SiC (silicon carbide) (P6_3mc), cleavage on the (01-12) plane, 4H crystal, C/C termination, one atomic plane divided between the two sides; r2SCAN+rVV10 on r2SCAN geometries (remark: not checked against measurements; may depend on the slab's thickness); Griffith work of fracture after relaxation in a 1×1 in-plane cell (both fracture surfaces together) 7.36 J/m²
reaction Hf(N(CH3)2)(NH2)* + H* → Hf(NH2)* + HN(CH3)2* on Hf/N-terminated HfN(100); rev-vdW-DF2 (remark: this method missed its lab check; the program warned about an electronic state; the saddle is only one stage's, and another may be higher; DFT didn't follow the whole path); activation energy Ea (reference: reactants adsorbed separately) 2.58 eV
gas-phase dissociative electron attachment e⁻ + Nb(NtBu)F → Nb(NtBu)⁻ + F; ωB97M-V//ωB97X-D3(BJ) (remark: not checked against measurements); thermochemical reaction threshold ΔE(0 K) 5.13 eV
amorphous InGaZnO_x (In/Ga/Zn molar ratio 5/1/3), Zn atom (bonded to 4 O; 3.83 Å from the defect) at an O vacancy (charge +2; the missing O was bonded to 2 In and 2 Zn; nearest metals Zn at 2.3 Å, In at 2.6 Å, Zn at 2.8 Å, In at 2.8 Å and Ga at 3.1 Å); HSE06 on r2SCAN geometries (remark: such values missed their lab check; a learned potential made the glass; includes a lasting rearrangement of the glass); ⁶⁷Zn NQCC (C_Q) -31.0 MHz
SiBr3N(CH3)2 adsorbate on TaSi2(10-12), Si-terminated; detailed balance with unit sticking on rev-vdW-DF2 (remark: this method missed its lab check on binding energies); desorption rate constant at 200 °C, log10(k/s⁻¹) 10.6; desorption rate constant at 300 °C, log10(k/s⁻¹) 11.9; desorption rate constant at 400 °C, log10(k/s⁻¹) 12.8
diamond cubic silicon (Fd-3m), carbon–vacancy pair, net spin moment: 1 μB for charge -1, 0 μB for charge -2; HISS (remark: the spin is unsure; other motions may carry the capture; the carrier moves to other atoms on the way, and a lower barrier may exist; such barriers missed their lab check, and real ones can be far lower); Eb (Marcus), hole capture, q = -2 0.81 eV
RuAl (ruthenium aluminide) (Pm-3m), Hf on Ru's site at the antiphase boundary on (110), R = 1/2[1-11], after in-plane sliding away from the ideal structure; PBEsol on r2SCAN geometries (remark: not checked against measurements); ΔE_seg (site adjacent to the fault plane, nearest position, negative = segregation favored) 0.034 eV; ΔE_seg (most favorable site near the fault, negative = segregation favored) -0.041 eV
the reaction CH3N(CH)CH2CH2N(CH3)CH3* → CH3N(CH)CH2CH2N(CH2)CH3* + H* on Al/Co-terminated CoAl(110); RPBE//rev-vdW-DF2; activation energy from the adsorbed reactant 1.34 eV
amorphous Ga-Zn mixed oxide with a molar Ga-to-Zn ratio of 1:5, Zn atom (neighbours O at 1.94, 2.02 and 2.02 Å; nearest metal Zn at 2.73 Å; 1.82 Å from the defect) at an O vacancy (charge +1; the missing O was bonded to 1 Ga and 2 Zn; nearest metals Zn at 1.7 Å, Zn at 1.8 Å, Ga at 2.5 Å, Zn at 2.7 Å and Zn at 2.8 Å); LAK on r2SCAN geometries (remark: a learned potential made the glass; this form is never the stable one in HSE06); atomic s spin population ρs in the PAW sphere 0.045 electrons; p-orbital spin population in the atom's PAW sphere 0.052 electrons; net spin of d character in the atom's projector augmented-wave sphere 0.013 electrons
bilayer of α-In2Se3-type In2S3 (fourfold side up) on α-In2Se3-type In2S3 (fourfold side down) midway between AbBcA BaCcB and AbBcA CbAaC stacking, stacking order: bottom → top, anions: uppercase, doping: symmetric dual gate, carrier temperature: 300 K, geometry: fixed; rev-vdW-DF2 (remark: not checked against measurements); electronic free energy relative to AbBcA BaCcB stacking with 3×10¹³ holes per cm² 22.17 meV per unit cell; electronic free energy relative to AbBcA BaCcB stacking with 1×10¹³ holes per cm² 22.37 meV per unit cell; electronic free energy relative to AbBcA BaCcB stacking with 0.3×10¹³ holes per cm² 22.36 meV per unit cell; electronic free energy relative to AbBcA BaCcB stacking with no carriers 22.35 meV per unit cell; electronic free energy relative to AbBcA BaCcB stacking with 0.3×10¹³ electrons per cm² 22.36 meV per unit cell; electronic free energy relative to AbBcA BaCcB stacking with 1×10¹³ electrons per cm² 22.36 meV per unit cell
one Sn atom on free-standing graphene with a four-atom hole (one C and its three neighbours), at the transition state for passing through; r2SCAN+rVV10 (remark: the spin state depends on the k-mesh; a lower path may be missing); Hirshfeld atomic spin moment, Sn 0.00 Bohr magnetons; net spin magnetization 0 Bohr magnetons
free-standing brookite TiO2 nanosheet with (010) faces and 2 cation layers, Miller indices referred to a 9.2 × 5.4 × 5.1 Å cell, clean surface; r2SCAN+rVV10 (remark: not checked against measurements; the film left that phase as it relaxed, and what it became depends on the search; these methods wrongly put other TiO2 phases below rutile); relative energy with respect to the bulk rutile phase (P42/mnm) 797.5 meV per cation
OH-terminated m-HfO2(-111) (terminal OH: 2.3 nm⁻², bridging OH: 2.3 nm⁻²), surface O atom (bonded to 2 Hf, and to Ta of the adsorbate; 0.6 Å below the adsorbate-free surface's top heavy atom) beside intact adsorbed TaCl5, adsorbed at a surface density of 0.76 × 10¹⁴ per cm²; r2SCAN+rVV10 (remark: a bond of the surface opens); shortest O–Hf bond length 2.17 Å; longest O-Hf bond distance 2.28 Å; O(surface)-Ta(adsorbate) bond distance 1.87 Å
1st intermediate of aq. Si-O cleavage by H3PO4 (Si(OH)2F-OSi(OH)3, cluster model for SiO2), 3 further explicit waters, etchant at 1 mol/L, associative path; at this point: adduct; B3LYP-D4/C-PCM; Si-O bond distance (bond to the leaving group) 1.660 Å
GaAs (gallium arsenide) (F-43m), Zr on Ga's site at the extrinsic stacking fault on (111), +1 charge state, referenced to the corresponding bulk site on the energetically favored side of the polar fault; HSE06 on r2SCAN geometries (VASP) (remark: not checked against measurements; uncertain by about 0.005 eV from the potential step across the fault); E_site (cubic stacking, 1.2 Å from the fault midplane toward the anion face) -0.090 eV; E_site at d = 2.0 Å from the fault center (cation-face side, hexagonal layer) -0.082 eV
gas-phase dissociative electron attachment e⁻ + Mo(iPrCp)2H → Mo(iPrCp)2⁻ + H; r2SCAN-D4//ωB97X-D3(BJ) (remark: not checked against measurements); thermochemical reaction threshold ΔE(0 K) 2.07 eV